{"compound": "C2 O7 S1", "space_group": "P2_1", "system": "(100)-oriented surface", "method": "r2SCAN+rVV10", "surface energy γ [J/m^2]": 0.14}